crystal, space group, theory, density of states within about 0.4 eV of the Fermi level [states/eV per atom], spin polarisation near the Fermi level [%], largest spin moment on one atom [μB]
intermetallic Mn3FeCo10, Pm, HSE06, 0.317, -32.00, 3.442